rhombohedral CuTaO₃ (No. 167) by PBE -> elastic Debye temperature θD 405.3 K
Na2LiAg2F5 (Imm2) by PBE -> longest center-to-vertex distance in the F coordination polyhedron 2.494 Å
orthorhombic Sn₂GeC₂ (No. 44) by LDA -> min. optical phonon freq. at Γ (imag. as negative) -34.73 cm-1
rhombohedral Ti₃TaCo₁₂ (No. 166) by MACE-MPA-0 (machine-learned potential) -> bulk modulus B 197 GPa
trigonal Au₇Ag₃Sn₂Bi₃ (No. 156), at 4.5 GPa by PET-OMat-S (machine-learned potential) -> average volume per atom 22.4 Å³ per atom
tetragonal Li₂ZnSnS₄ (No. 121) by MACE-MPA-0 (machine-learned potential) -> GH 20.22 GPa, Hill-averaged Young's modulus 52.01 GPa, E − E(I-4) 10.89 meV/atom, polycrystalline Poisson's ratio ν (Hill average) 0.286, vL (polycrystal) 4.646 km s⁻¹, transverse elastic wave velocity in the polycrystal 2.543 km s⁻¹
monoclinic SiGe (No. 8), +3% uniaxial strain along [100], other dimensions held by Tersoff (force field) -> strain energy Es 8.996 meV/atom, uniaxial normal stress (compression negative) 4.038 GPa
trigonal GaAl₂P₃ (No. 156) by GW (G0W0@PBE) -> calculated smallest direct gap 2.934 eV